Mg2CoH5 (P4/nmm): calculated and measured properties

Lattice constant a
- measured: 4.463 Å (Mg2CoH5 type)
- calculated, r2SCAN meta-GGA: 4.406 Å
- calculated, HSE06 hybrid DFT: 4.398 Å

Formation energy
- measured: -215 kJ/mol, or -0.279 eV/atom (formation enthalpy)
- calculated, r2SCAN meta-GGA: -0.299 eV/atom
- calculated, DFT (PBE): -0.263 eV/atom
- calculated, r²SCAN+rVV10: -0.31 eV/atom

Density
- measured: 2.82 g/cm³
- measured: 2.882 g/cm³
- calculated, DFT (PBE): 2.87 g/cm³
- calculated, r2SCAN meta-GGA: 2.93 g/cm³
- calculated, r²SCAN+rVV10: 2.96 g/cm³

Lattice constant c
- measured: 6.593 Å (Mg2CoH5 type)
- calculated, HSE06 hybrid DFT: 6.509 Å
- calculated, r2SCAN meta-GGA: 6.52 Å

Band gap
- measured: 2.0 eV (empty Mg p-states to valence band edge, X-ray absorption and emission)
- calculated, HSE06 hybrid DFT: 1.32 eV
- calculated, r²SCAN+rVV10: 0.38 eV
- calculated, DFT (PBE): 0.20 eV
- calculated, r2SCAN meta-GGA: 0.39 eV